Simulation summary

formula & symmetry & system & theory & remark & result \\
\hline
AlCl3 adsorbate on the CoAl(110) slab with mixed Al–Co termination and a pre-existing Al adlayer of 14.3 atoms/nm² & - & 0.91 nm² of surface per periodic cell & rev-vdW-DF2 & - & shortest bond from adsorbate Al to surface Al 2.73 Å; shortest Cl-Al distance (adsorbate Cl, surface Al) 2.39 Å; longest Al-Cl bond length in the adsorbate 2.34 Å \\
a-Al2O3 with F (reconstructed) & - & recoil ejection of Al from the surface, Al launched straight out along the surface normal, E_recoil = 20.64 eV, 3×Al-O + 1×Al-F bonds, 2.74 Å under the highest atom, A = 1.11 nm², T = 0 K, one run & r²SCAN molecular dynamics & a learned potential made the glass & potential energy gain after 40.81 fs 13.63 eV; potential energy gain after 48.31 fs 13.97 eV; potential energy gain after 57.94 fs 14.96 eV; potential energy gain after 68.18 fs 15.32 eV \\
beta-Ga2O3 & C2/m & Mo atom occupying a Ga lattice site, charge +1, spin 1, on the Ga site with 6 O at a mean 2.00 Å, about C1 symmetry, nucleus: Ga with 6 O at 1.92 to 2.12 Å, 3.12 Å from the atom with the most spin & PBEsol on HSE06 geometries & the isotropic part lacks core polarization & Fermi contact term for ⁶⁹Ga 107 MHz; anisotropic part (A∥ − a_iso)/2 of the ⁶⁹Ga hyperfine interaction 1.51 MHz \\
α-cristobalite SiO2(101) terminated by 4.9 non-geminal single silanol groups per nm² & - & reaction O-Hf(C5H5)2Me* + H2O → O-Hf(C5H5)2(OH)* + CH4 (co-reactant's ligand exchange; following O-H* + HfCp2Me2 → O-Hf(C5H5)2Me* + CH4; the grafted Hf is bonded to one O of the surface), cell cross-section 1.63 nm² parallel to the surface & transition-state theory on rev-vdW-DF2//r²SCAN+rVV10 & r2SCAN+rVV10 missed its lab check on barriers; the saddle may be that of another motion & log10 of the reaction rate per free site in s⁻¹ from the gas at 1 Torr and 100 °C -2.8; log10 of the reaction rate per free site in s⁻¹ from the gas at 1 Torr and 200 °C -1.8; log10 of the reaction rate per free site in s⁻¹ from the gas at 1 Torr and 300 °C -1.2; log10 of the reaction rate per free site in s⁻¹ from the gas at 1 Torr and 400 °C -0.7; log k (base 10, s⁻¹) referenced to the adsorbed state, T = 100 °C 0.5; log k (base 10, s⁻¹) referenced to the adsorbed state, T = 200 °C 3.2 \\
the reaction 2 Ni(PF3)4(g) + 3 AlI3(g) + 9/2 H2(g) → Ni2Al3(s) + 8 PF3(g) + 9 HI(g) & - & - & ωB97M-V with measured sublimation enthalpies and rev-vdW-DF2's formation energy of the solid & this method missed its lab check & 298 K reaction enthalpy 7.28 eV \\
an intermediate of the gas-phase silylation Mo(N(CH3)2)4 + SiH2Cl2 → Mo(N(CH3)2)3(SiHCl2) + HN(CH3)2 & - & singlet, whose only reacting bonds are the old Mo-N and the new H-N & PBE0-D3(BJ)//ωB97X-D3(BJ) & not checked against measurements & enthalpy relative to the separated reactants at 298 K 71.1 kJ/mol \\
amorphous 2:1:2 indium-gallium-zinc oxide & - & O atom (bonded to 2 In and 1 Zn; 2.79 Å from the defect) at an O vacancy holding one H (charge +1; as H on metal; the missing O was bonded to 1 In, 1 Ga and 1 Zn; nearest metals Ga at 1.7 Å, In at 2.3 Å, Zn at 2.4 Å, In at 3.3 Å and Zn at 3.3 Å) & r2SCAN & such values missed their lab check; a learned potential made the glass & NQCC C_Q for ¹⁷O 5.45 MHz; electric field gradient asymmetry parameter 0.55 \\
amorphous InGaO_x (In/Ga = 1/2) & - & O atom (of a hydroxyl; neighbours Ga at 1.88 Å (which has 5 O), Ga at 1.88 Å (5 O); H at 0.977 Å; 0.98 Å from the defect) at interstitial H (charge -1; as a hydroxyl; nearest metals Ga at 2.4 Å, Ga at 2.4 Å, Ga at 2.5 Å, In at 2.6 Å and Ga at 3.1 Å) & HSE06 ΔSCF on r²SCAN geometries & a learned potential made the glass; metals trap two of the electrons, and in HSE06 such forms are almost never as stable as charge +1; includes a lasting rearrangement of the glass; without the cell's charged background, about 0.2 eV higher per unit of positive charge & O 1s BE shift vs. mean O BE of the defect-free film 0.79 eV \\
a-HfO2 with 6.7 OH/nm² & - & etch step *Hf + *OH + HF(g) + NH3(g) → *Hf-F + H2O(g) + NH3(g) (HF turning OH into H2O, with NH3 as the proton's relay), simulation cell with a 1.19 nm² cross-section parallel to the surface & r²SCAN+rVV10 & not checked against measurements; a higher saddle may lie on the way; one patch of a glass that a learned potential made; the product is barely a minimum; the saddle covers only a later part of the step; the saddle covers only part of the step & reverse activation barrier relative to the adsorbed products 0.00 eV \\
zero-bias MIM junction of FE HfO2(001) (Pca2_1) with Mo(110) on both sides & - & 8 cation planes thick, bcc Mo strained to fit the film, abrupt single-domain model, polarization counted from cubic fluorite, with 1/2 O added for each outermost cation at its top interface, polarized away from the top interface & LDA on r²SCAN+rVV10 geometries & not checked against measurements; includes any change in the interface's reconstruction & energy relative to the stoichiometric interface (O2 reference at 0 K, uncorrected) -4.50 eV per O added \\
amorphous 1:3:6 indium-gallium-zinc oxide & - & O atom (bonded to 1 Ga and 3 Zn; 2.59 Å from the defect) at an O vacancy with one H 2.3 Å away (charge -1; as H on metal; the missing O was bonded to 1 Ga and 3 Zn; the metals nearest to the vacant site are Ga at 1.5 Å, Zn at 1.7 Å, Zn at 1.7 Å, Zn at 2.6 Å and In at 3.4 Å) & r2SCAN & not checked against measurements; a learned potential made the glass; metals trap two of the electrons, and in HSE06 such forms are almost never as stable as charge +1; without the cell's charged background, about 0.2 eV higher per unit of positive charge; with the core hole its sign may differ & initial-state oxygen 1s core-electron binding energy minus its mean value in the film without defects 0.34 eV; initial-state ΔBE(O 1s) vs. the same atom without the defect 0.04 eV \\
AlN(10-10) + 6.5 F/nm² (adsorbed on the bare surface) & - & simulation cell with a 0.93 nm² cross-section parallel to the surface & r²SCAN+rVV10 & a rebuilt layer, which a real surface needn't reach & vacuum level offset between the modified and unmodified surfaces (modified minus unmodified), referenced to the bulk-like region of the slab 1.68 eV \\
the gas-phase protolysis Sn(NH2)2Cl2 + NH3 → Sn(NH2)3Cl + HCl & - & - & collision-limit rate theory on CCSD(T)//ωB97X-D3(BJ) & the same calculation in ωB97M-V missed its lab check on rates; no saddle was found, and the real rate may be far lower & upper bound on log10(k∞/cm³ molecule⁻¹ s⁻¹) at 100 °C -20.5; upper bound on log10(k∞/cm³ molecule⁻¹ s⁻¹) at 200 °C -18.1; upper bound on log10(k∞/cm³ molecule⁻¹ s⁻¹) at 300 °C -16.6; upper bound on log10(k∞/cm³ molecule⁻¹ s⁻¹) at 400 °C -15.4 \\
[Hf(C4H4O4)(OH)2(H2O)2] species in an aqueous medium & - & octahedral, singlet, ligand bound by 2 carboxyl O; ligand, in any protonation state: succinate & B3LYP-D4/C-PCM with no outer waters & - & O–H distance for the bond involving the most positive hydrogen atom 0.972 Å; vibrational zero-point energy 405.5 kJ/mol; coordination number of Hf 6 \\
SiHCl2/CO-covered δ-Ni2Si(100) (b < a < c, Ni-terminated, 5.7 CO/nm²) & - & 1.05 nm² of surface per periodic cell & rev-vdW-DF2 & the layer rearranges into a higher form than its reference, and a lower one may exist & Bader charge on the adsorbate (net) 0.02 e; work function change upon adsorption, ΔΦ -0.01 eV; largest harmonic frequency of the adsorbed species 2178 cm⁻¹ \\
adsorbate-free (111) surface of CoSi2 with Si/Co/Si as its top three atomic layers & - & C atom (bonded to 3 H and In; one of 3 alike) of intact adsorbed InMe3, adsorbed at an areal density of 0.91/nm² & RPBE ΔSCF on r²SCAN+rVV10 geometries & its lab check passed, but had no case like this; at best metastable, as a reacted form is lower & C 1s BE (vs. EF, one-point calibration to experiment) 282.00 eV \\